DFT results

At the DFT-HSE06 level, N on O's site next to a vacancy of O in MgO [Fm-3m] (charge 0, spin 1/2, about C2v symmetry, nucleus: Mg with 5 O at 2.02 to 2.09 Å, with the most spin, mean of 2 alike) shows a CQ(²⁵Mg) of 5.67 MHz, a η of 0.06, a ∫(ρ↑ − ρ↓) dV over the atom's Voronoi cell of 0.140 electrons, a site-projected net spin of s character (PAW sphere) of 0.006 electrons, a PAW-sphere p spin population of the atom of 0.008 electrons and a d contribution to the site's PAW-sphere spin magnetisation of 0.003 electrons.